First-principles data

* Hf2ZrCN2 (No. 164), neutral Zr vacancy (VZr), 24-atom cell: revPBE density of states within about 0.4 eV of the Fermi level 0.175 states/eV per atom
* α-GeSe: DFT-r2SCAN (remark: doubtful: it includes the strain energy of another functional's geometry) formation energy -0.19 eV per atom; vs expt.: formation enthalpy = -50.3 kJ/mol (298.15 K, fluorine combustion calorimetry)